Computed values

PaBr4 (I41/amd), (101) surface, 5.9 Å film by r2SCAN => electron affinity χ 4.80 eV
ZnCdSSe (Pmc2_1, orthorhombic), (010) face, film 21.1 angstroms in thickness by HSE06@PBE => electron affinity χ 4.12 eV
YPbPSe (P4/mmm), (110) surface, 11.8 Å film by PBE => electron affinity χ 3.27 eV
GaCuSSe (Cc, monoclinic), (010) face, film 3.9 angstroms in thickness by r2SCAN => electron affinity χ 3.56 eV